First-principles data

Calculations on MoN (P6_3/mmc) (-0.8% uniaxial strain along [0001]) with DFT-LDA yield a density of states within about 0.2 eV of the Fermi energy of 0.380 states/eV per atom. With GGA-PBE, we obtain for HfNbCrN3 (P3m1) a density of states within about 0.2 eV of the Fermi energy of 0.342 states/eV per atom, a spin polarisation in the vicinity of the Fermi level of -6.55 % and a highest spin magnetic moment among all atomic sites of 2.286 μ_B. Calculations on ordered Ta0.5Nb0.5C (P-6m2) with r²SCAN yield a density of states within about 0.2 eV of the Fermi energy of 0.416 states/eV per atom and an average vF of 6.376 10⁵ m/s. With GGA-PBE, we obtain for Ti2IrCu (P4/mmm) a density of states within about 0.2 eV of the Fermi energy of 0.919 states/eV per atom and an average vF of 2.078 10⁵ m/s. Calculations on NiAs (Fm-3m) with revPBE yield a density of states within about 0.2 eV of the Fermi energy of 0.683 states/eV per atom and an energy difference ΔE with respect to the P63/mmc phase of 294.7 meV/atom. With optB88-vdW, we obtain for WMoO5 (I4mm) a density of states within about 0.2 eV of the Fermi energy of 0.420 states/eV per atom. With GGA-PBE, we obtain for FeCo2Pd (P4mm) a density of states within about 0.2 eV of the Fermi energy of 0.865 states/eV per atom, an average vF of 3.342 10⁵ m/s, a spin polarisation in the vicinity of the Fermi level of -62.37 % and a highest spin magnetic moment among all atomic sites of 2.805 μ_B. With r²SCAN, we obtain for SrCaRu2O6 (Imm2) (-1% uniaxial strain along [100]) a density of states within about 0.2 eV of the Fermi energy of 0.276 states/eV per atom, a spin polarisation in the vicinity of the Fermi level of -99.56 % and a highest spin magnetic moment among all atomic sites of 1.455 μ_B. With PBE+D3(BJ)-ATM, we obtain for AgGaSSe (P3m1) (on the lattice of InGaSSe) a density of states within about 0.2 eV of the Fermi energy of 0.715 states/eV per atom. Calculations on LiPt7 (Fm-3m) (-0.8% uniaxial strain along [110]) with r²SCAN yield a density of states within about 0.2 eV of the Fermi energy of 1.060 states/eV per atom, a total energy per atom referenced to zero strain of 0.774 meV/atom and an applied uniaxial stress (σ > 0 for tension) of -2.143 GPa. Calculations on InAlGe (P6_3/mmc) (at 2 GPa) with GGA-PBEsol (remark: doubtful) yield a density of states within about 0.2 eV of the Fermi energy of 0.421 states/eV per atom. With r²SCAN, we obtain for beta-NiAl a density of states within about 0.2 eV of the Fermi energy of 0.400 states/eV per atom, an average vF of 7.550 10⁵ m/s, a G_VRH of 83.82 GPa, a modulus of elasticity (Hill average) of 217.0 GPa, a C11 of 230.2 GPa and a C12 of 148.8 GPa. As measured, NiAl (Pm-3m) has a shear modulus of 71.5 GPa (B2, 298 K), a Young's modulus of 188 GPa (B2, polycrystal, 298 K, stoichiometric), a C11 of 204.6 GPa (single crystal) and a C12 of 135.4 GPa (single crystal). Calculations on ZrGe2 (Fddd) (on the lattice of TiGe2) with GGA-PBE yield a density of states within about 0.2 eV of the Fermi energy of 0.292 states/eV per atom. With GGA-PBEsol, we obtain for MgN2 (I4/mmm) a density of states within about 0.2 eV of the Fermi energy of 0.506 states/eV per atom and an average vF of 4.292 10⁵ m/s. With GGA-PBE, we obtain for ReMn5Pt2 (Amm2) (remark: doubtful) a density of states within about 0.2 eV of the Fermi energy of 0.534 states/eV per atom. Calculations on ordered W0.25Mo0.75 (P2/m) (+0.75% biaxial strain in the (001) plane) with GGA-PBEsol yield a density of states within about 0.2 eV of the Fermi energy of 0.583 states/eV per atom, a total energy per atom referenced to zero strain of 2.431 meV/atom and an average in-plane stress (tensile positive) of 3.524 GPa.